First-principles data

r²SCAN run on V_O–S complex near the a-SiO2/a-InGaZnO4 interface, at a depth of 6.4 Å in amorphous InGaZnO4 from interface 1 (remark: one site in one model; the glass itself may hold the carrier; includes a wider rearrangement of the stack; an unsure charge correction; the same calculation in HSE06 missed its lab check) finished: +4/0 trap level above the valence band edge of amorphous InGaZnO4 = 1.04 eV